{"compound": "Ca6IrAg5", "space_group": "Cmmm", "system": "(100) surface, 7.6 Å film", "method": "r2SCAN+D3(BJ)-ATM", "E_surf [J/m2]": 0.80}
{"compound": "chalcopyrite CdSnAs2", "space_group": "I-42d, No. 122", "system": "selenium atom occupying a cadmium lattice site (Se_Cd), 1 out of 8", "method": "r2SCAN", "average distance from the impurity site to the 4 nearest atoms [angstrom]": 2.796, "relative change in volume per atom [%]": 0.160}
{"compound": "stannite Cu2CdGeTe4", "system": "indium atom occupying a copper lattice site (In_Cu), 1 out of 8", "method": "mTASK", "computed E_gap (HOMO-LUMO) [eV]": 0.000}
{"compound": "Rh2CuSi", "space_group": "Fm-3m, No. 225", "system": "zinc atom occupying a copper lattice site (Zn_Cu), 1 out of 8", "method": "optB86b-vdW", "remark": "doubtful: it includes the strain energy of another functional's geometry", "substitution energy E_sub [eV]": -0.63}
{"compound": "Sc3Ru3Ge2Si", "space_group": "P-62m", "system": "neutral Sc vacancy, 27-atom cell, from the pure elements", "method": "r2SCAN", "ΔEf [eV]": 3.97}
{"compound": "PtFeO2", "system": "(11-20) film, about 8 Å thick (on the ordered crystal's own axes), with Co for the outermost Fe", "method": "HSE06", "remark": "doubtful: the cells may be in different spin or electronic states, so their differences needn't come from the stated change", "net spin moment [μB per atom]": 0.47}
{"compound": "Sn2O3", "system": "bismuth atom occupying a tin lattice site (Bi_Sn) (6-fold site) in a sheet, 1 out of 12", "method": "HSE06", "remark": "doubtful", "E_vac − E_CBM [eV]": 5.65}
{"compound": "CdSb2(0001) surface", "space_group": "P-3m1, No. 164", "system": "16.4 Å thick film", "method": "PBEsol", "density of states N(E) averaged over approximately EF ± 0.2 eV [states/eV per atom]": 0.518}
{"compound": "Ba2CaRuFe2O9", "space_group": "P-3m1, No. 164", "method": "SevenNet-0 (machine-learned potential)", "G_VRH [GPa]": 40.43, "modulus of elasticity (Hill average) [GPa]": 109.1, "C11 [GPa]": 205.3, "C12 [GPa]": 83.84, "C13 [GPa]": 74.01, "C33 [GPa]": 215.9}
{"compound": "La4HfAs5", "space_group": "I4", "system": "(100) surface, 4.7 Å film", "method": "HSE06", "remark": "doubtful: it includes the strain energy of another functional's geometry", "E_surf [J/m2]": 1.06}
{"compound": "Ga5AlAs2Sb4", "space_group": "Pm", "system": "neutral Sb vacancy (site 3 of 4), 24-atom cell, from the pure elements", "method": "r2SCAN+D3(BJ)", "ΔEf [eV]": 3.13}
{"compound": "Co5Pt2(001) surface", "space_group": "C2/m, No. 12", "system": "11.4 Å thick film", "method": "PBEsol", "density of states N(E) averaged over approximately EF ± 0.2 eV [states/eV per atom]": 1.106, "spin polarization P close to the Fermi level [%]": -72.00, "highest spin magnetic moment among all atomic sites [Bohr magnetons]": 2.023}
{"compound": "MgCd4S5", "space_group": "R3m", "method": "PBEsol", "conduction-band effective mass [m0]": 0.14}
{"compound": "beta-MoGe2", "space_group": "I4/mmm, No. 139", "system": "rhenium atom occupying a germanium lattice site (Re_Ge), 1 out of 18", "method": "r2SCAN", "density of states N(E) averaged over approximately EF ± 0.4 eV [states/eV per atom]": 0.372}
{"compound": "Pd5BiAs", "space_group": "P4/mmm", "system": "neutral As-on-Bi antisite, 28-atom cell", "method": "HSE06", "density of states N(E) averaged over approximately EF ± 0.4 eV [states/eV per atom]": 0.424}
{"compound": "Ba2Pt3PdGa4", "space_group": "C222", "system": "Li substituting for Ga (site 2 of 3), 1 in 12", "method": "PBEsol", "substitution energy E_sub [eV]": 0.41}